Simulation summary

Compound; Symmetry; Method; Result
C18H12O14Y2; No. 2; r²SCAN+rVV10; "electron DOS effective mass 3.1 m0; electron effective density of states (Nc) at 300 K 1.4e+20 cm^-3; energy offset of the second conduction band from the first 0.21 eV; hole mass 37 m0; valence-band density-of-states effective mass 15 m0; Nv at 300 K 1.5e+21 cm^-3"
Ga4SnTe7; No. 7; r²SCAN+rVV10; "electron DOS effective mass 0.64 m0; electron effective density of states (Nc) at 300 K 1.3e+19 cm^-3; energy offset of the second conduction band from the first 0.00 eV; hole mass 0.72 m0; valence-band density-of-states effective mass 1.1 m0; Nv at 300 K 2.9e+19 cm^-3"
LiSrCoF6; No. 14; r²SCAN+U; "electron DOS effective mass 38 m0; electron effective density of states (Nc) at 300 K 5.9e+21 cm^-3; separation between the lowest conduction band and the next one of the same spin 0.00 eV; valence-band density-of-states effective mass 22 m0; Nv at 300 K 2.7e+21 cm^-3; splitting between the top valence band and the next same-spin band 0.00 eV"
RbTiBr3; P-1; r²SCAN+U+rVV10; "electron DOS effective mass 8.5 m0; electron effective density of states (Nc) at 300 K 6.2e+20 cm^-3; separation between the lowest conduction band and the next one of the same spin 0.00 eV; hole mass 6.5 m0; valence-band density-of-states effective mass 12 m0; Nv at 300 K 1e+21 cm^-3"
TlSrSeCl; No. 160; r²SCAN+rVV10; "electron DOS effective mass 0.33 m0; electron effective density of states (Nc) at 300 K 4.7e+18 cm^-3; energy offset of the second conduction band from the first 2.09 eV; hole mass 1.1 m0; valence-band density-of-states effective mass 1.3 m0; Nv at 300 K 3.8e+19 cm^-3"
LiB2N2H11; No. 14; r²SCAN+rVV10; "electron DOS effective mass 2.3 m0; electron effective density of states (Nc) at 300 K 8.7e+19 cm^-3; energy offset of the second conduction band from the first 0.04 eV; hole mass 4.0 m0; valence-band density-of-states effective mass 7.5 m0; Nv at 300 K 5.1e+20 cm^-3"
Cs2NaAcI6; No. 225; r²SCAN+rVV10; "electron DOS effective mass 2.3 m0; electron effective density of states (Nc) at 300 K 8.6e+19 cm^-3; energy offset of the second conduction band from the first 0.00 eV; hole mass 1.4 m0; valence-band density-of-states effective mass 5.8 m0; Nv at 300 K 3.5e+20 cm^-3"
La5Re2O12; No. 12; r²SCAN; "electron DOS effective mass 5.5 m0; electron effective density of states (Nc) at 300 K 3.2e+20 cm^-3; separation between the lowest conduction band and the next one of the same spin 0.54 eV; hole mass 6.0 m0; valence-band density-of-states effective mass 6.9 m0; Nv at 300 K 4.5e+20 cm^-3"
cadmium metagermanate ilmenite; No. 148; r²SCAN; "electron DOS effective mass 0.23 m0; electron effective density of states (Nc) at 300 K 2.7e+18 cm^-3; energy offset of the second conduction band from the first 4.20 eV; hole mass 3.0 m0; valence-band density-of-states effective mass 11 m0; Nv at 300 K 9.4e+20 cm^-3"
Ag2ClF; Cmce; r²SCAN; "electron DOS effective mass 0.43 m0; electron effective density of states (Nc) at 300 K 7.1e+18 cm^-3; energy offset of the second conduction band from the first 2.72 eV; hole mass 2.2 m0; valence-band density-of-states effective mass 5.2 m0; Nv at 300 K 3e+20 cm^-3"
K2PbNpO6; No. 225; r²SCAN; "electron DOS effective mass 4.5 m0; electron effective density of states (Nc) at 300 K 2.4e+20 cm^-3; separation between the lowest conduction band and the next one of the same spin 0.13 eV; valence-band density-of-states effective mass 38 m0; Nv at 300 K 6e+21 cm^-3; splitting between the top valence band and the next same-spin band 0.36 eV"
Li4PbO4; Cmcm; r²SCAN; "electron DOS effective mass 0.52 m0; electron effective density of states (Nc) at 300 K 9.4e+18 cm^-3; energy offset of the second conduction band from the first 1.12 eV; hole mass 4.2 m0; valence-band density-of-states effective mass 5.2 m0; Nv at 300 K 3e+20 cm^-3"
C19H15ClN4O; No. 9; r²SCAN+rVV10; "electron DOS effective mass 3.9 m0; electron effective density of states (Nc) at 300 K 1.9e+20 cm^-3; energy offset of the second conduction band from the first 0.01 eV; hole mass 12 m0; valence-band density-of-states effective mass 7.5 m0; Nv at 300 K 5.1e+20 cm^-3"
K2TcI2Cl4; No. 12; r²SCAN+rVV10; "electron DOS effective mass 4.0 m0; electron effective density of states (Nc) at 300 K 2e+20 cm^-3; separation between the lowest conduction band and the next one of the same spin 0.01 eV; hole mass 3.1 m0; valence-band density-of-states effective mass 3.6 m0; Nv at 300 K 1.7e+20 cm^-3"
Cs3La2AcS6; C2/m; r²SCAN+rVV10; "electron DOS effective mass 1.3 m0; electron effective density of states (Nc) at 300 K 3.8e+19 cm^-3; energy offset of the second conduction band from the first 0.39 eV; hole mass 1.8 m0; valence-band density-of-states effective mass 6.2 m0; Nv at 300 K 3.9e+20 cm^-3"
BaLaCuTeS2; No. 63; r²SCAN+rVV10; "electron DOS effective mass 0.90 m0; electron effective density of states (Nc) at 300 K 2.1e+19 cm^-3; energy offset of the second conduction band from the first 0.35 eV; hole mass 0.74 m0; valence-band density-of-states effective mass 1.5 m0; Nv at 300 K 4.4e+19 cm^-3"
Cs3Ta2AsS11; No. 14; r²SCAN+rVV10; "electron DOS effective mass 5.1 m0; electron effective density of states (Nc) at 300 K 2.9e+20 cm^-3; energy offset of the second conduction band from the first 0.00 eV; hole mass 6.9 m0; valence-band density-of-states effective mass 5.9 m0; Nv at 300 K 3.6e+20 cm^-3"
Na2MnSnS4; C2; r²SCAN+rVV10; "electron DOS effective mass 0.50 m0; electron effective density of states (Nc) at 300 K 9e+18 cm^-3; separation between the lowest conduction band and the next one of the same spin 0.42 eV; hole mass 5.7 m0; valence-band density-of-states effective mass 8.0 m0; Nv at 300 K 5.7e+20 cm^-3"
TlCeBr4; No. 15; r²SCAN+U; "electron DOS effective mass 16 m0; electron effective density of states (Nc) at 300 K 1.6e+21 cm^-3; separation between the lowest conduction band and the next one of the same spin 0.00 eV; absolute energy difference between the majority- and minority-spin conduction band edges 0.87 eV; valence-band density-of-states effective mass 25 m0; Nv at 300 K 3.1e+21 cm^-3"
Fe2TiO4; C2/c; r²SCAN+U; "electron DOS effective mass 1.5 m0; electron effective density of states (Nc) at 300 K 4.7e+19 cm^-3; separation between the lowest conduction band and the next one of the same spin 0.01 eV; absolute energy difference between the majority- and minority-spin conduction band edges 0.11 eV; hole mass 7.4 m0; valence-band density-of-states effective mass 7.7 m0"
KSrRhCl6; No. 163; r²SCAN+rVV10; "electron DOS effective mass 17 m0; electron effective density of states (Nc) at 300 K 1.7e+21 cm^-3; energy offset of the second conduction band from the first 0.00 eV; hole mass 7.5 m0; valence-band density-of-states effective mass 16 m0; Nv at 300 K 1.5e+21 cm^-3"
LiIn5O8; F-43m; r²SCAN; "electron DOS effective mass 0.23 m0; electron effective density of states (Nc) at 300 K 2.7e+18 cm^-3; energy offset of the second conduction band from the first 4.30 eV; hole mass 13 m0; valence-band density-of-states effective mass 43 m0; Nv at 300 K 7.1e+21 cm^-3"
K2MnGeTe4; No. 121; r²SCAN+rVV10; "electron DOS effective mass 0.38 m0; electron effective density of states (Nc) at 300 K 5.9e+18 cm^-3; separation between the lowest conduction band and the next one of the same spin 0.84 eV; hole mass 1.4 m0; valence-band density-of-states effective mass 3.8 m0; Nv at 300 K 1.9e+20 cm^-3"
Cs4InSbCl12; No. 123; r²SCAN+rVV10; "electron DOS effective mass 1.2 m0; electron effective density of states (Nc) at 300 K 3.2e+19 cm^-3; energy offset of the second conduction band from the first 3.16 eV; hole mass 2.5 m0; valence-band density-of-states effective mass 3.8 m0; Nv at 300 K 1.8e+20 cm^-3"
RbK2H3; No. 164; r²SCAN; "electron DOS effective mass 1.2 m0; electron effective density of states (Nc) at 300 K 3.2e+19 cm^-3; energy offset of the second conduction band from the first 1.16 eV; hole mass 1.6 m0; valence-band density-of-states effective mass 5.1 m0; Nv at 300 K 2.9e+20 cm^-3"
KNaAmF6; No. 2; r²SCAN; "electron DOS effective mass 16 m0; electron effective density of states (Nc) at 300 K 1.6e+21 cm^-3; separation between the lowest conduction band and the next one of the same spin 0.01 eV; absolute energy difference between the majority- and minority-spin conduction band edges 1.90 eV; valence-band density-of-states effective mass 17 m0; Nv at 300 K 1.8e+21 cm^-3"
IrAsCl2; No. 156; r²SCAN+rVV10; "electron DOS effective mass 1.0 m0; electron effective density of states (Nc) at 300 K 2.6e+19 cm^-3; energy offset of the second conduction band from the first 1.10 eV; hole mass 2.0 m0; valence-band density-of-states effective mass 8.7 m0; Nv at 300 K 6.4e+20 cm^-3"
RbC2N3; No. 14; r²SCAN; "electron DOS effective mass 8.7 m0; electron effective density of states (Nc) at 300 K 6.4e+20 cm^-3; energy offset of the second conduction band from the first 0.00 eV; hole mass 14 m0; valence-band density-of-states effective mass 13 m0; Nv at 300 K 1.2e+21 cm^-3"
C16H12FNO2S; No. 2; r²SCAN+rVV10; "electron DOS effective mass 6.2 m0; electron effective density of states (Nc) at 300 K 3.9e+20 cm^-3; energy offset of the second conduction band from the first 0.16 eV; hole mass 30 m0; valence-band density-of-states effective mass 14 m0; Nv at 300 K 1.4e+21 cm^-3"
Mg2CdP2; No. 156; r²SCAN; "electron DOS effective mass 0.96 m0; electron effective density of states (Nc) at 300 K 2.4e+19 cm^-3; energy offset of the second conduction band from the first 0.88 eV; hole mass 0.44 m0; valence-band density-of-states effective mass 0.89 m0; Nv at 300 K 2.1e+19 cm^-3"
Cs3KCo2Cl8; No. 164; r²SCAN+U+rVV10; "electron DOS effective mass 9.3 m0; electron effective density of states (Nc) at 300 K 7.1e+20 cm^-3; separation between the lowest conduction band and the next one of the same spin 0.00 eV; hole mass 49 m0; valence-band density-of-states effective mass 21 m0; Nv at 300 K 2.4e+21 cm^-3"
BaAg(SO4)2; No. 12; r²SCAN; "electron DOS effective mass 12 m0; electron effective density of states (Nc) at 300 K 1e+21 cm^-3; separation between the lowest conduction band and the next one of the same spin 4.30 eV; hole mass 9.0 m0; valence-band density-of-states effective mass 9.6 m0; Nv at 300 K 7.5e+20 cm^-3"